[MGGAC] CuInS2, (010) film, about 8 Å thick (on the ordered crystal's own axes), with Te for the outermost S: electron affinity χ = 4.07 eV
[LDA] trigonal MgCd3S3Se in P3m1, #156, (11-20) surface plane, 8.3 Å film: electron affinity χ = 4.33 eV
[LDA] monoclinic CoTeI in C2/m, #12, 2D form, 1 layer: electron affinity χ = 4.38 eV
[r2SCAN] monoclinic Mg2V3O8 in C2/m, #12, (100) surface plane, 4.9 Å film: electron affinity χ = 2.55 eV
[TM] monoclinic B5As3Sb2 in C2, #5, (100) surface plane, 15.7 Å film: electron affinity χ = 4.89 eV
[PBEsol] rhombohedral Cd4ZnSTe4 in R3m, #160, (11-20) surface plane, 8.9 Å film: electron affinity χ = 3.93 eV
[HSE06] orthorhombic K2PdS2 in Pbam, #55, (100) surface plane, 6.8 Å film: electron affinity χ = 1.15 eV
[r2SCAN] HgGaTeI, Cd atom occupying a Ga lattice site in a sheet, 1 in 9 (remark: doubtful): electron affinity χ = 5.21 eV